Formula, Symmetry, System, Theory, Surface energy [J/m2]
Al1 Ir3 V2, "P4/mmm, tetragonal", "(1 1 0) face, 7.9 Å film", r2SCAN, 2.95